First-principles data

When gaseous MoMe(CO)2⁻ (triplet, anion of: dicarbonyl(methyl)molybdenum) is calculated with r2SCAN-D4//ωB97X-D3(BJ) (remark: a ground state's spin is unsure), the triplet-to-singlet electronic energy change is -0.04 eV.

We ran HSE06 on interstitial H near the strained-Si0.75Ge0.25/Si(001) interface (pseudomorphic) (1.3 Å into the Si0.75Ge0.25 from interface 1, bonded to 2 Si at charge +1, bonded to 1 Si at charge -1, Fermi level at the VBM of Si0.75Ge0.25, against H2 molecules) (remark: one site in one model; not checked against measurements) and found that its formation energy of the 0 charge state is 1.81 eV and its formation energy of the -1 charge state is 2.14 eV.

We ran LAK + Boltzmann transport with a constant mean free path on GeHfIr (space group Pnma, no. 62) (relaxed using the r2SCAN functional, b the shortest axis and c the longest) (remark: not checked against measurements) and found that its transverse orbital magnetoresistance Δρ/ρ at Bλ = 100 T nm (averaged over three axes) is 1.0 %, its transverse orbital magnetoresistance Δρ/ρ at Bλ = 1000 T nm (averaged over three axes) is 34 %, its longitudinal orbital magnetoresistance Δρ/ρ at Bℓ = 100 T nm, averaged over three axes is 0.76 % and its longitudinal orbital magnetoresistance Δρ/ρ at Bℓ = 1000 T nm, averaged over three axes is 20 %.

We ran LC-ωPBE-D3(BJ)/SMD//B3LYP-D4 on the splitting of the silicon model compound SiH2(OH)-SiF3 at the Si-Si bond by HF in water (with 3 extra explicit water molecules and 1 M etchant, via an associative route) (remark: this method missed its lab check) and found that its ΔG‡ at 25 °C (maximum rise in G from the reactants or any prior on- or off-path minimum) is 51.9 kJ/mol and its common logarithm of the transition-state theory (TST) rate per bond per second in 1 molar etchant at 25 °C is 3.7.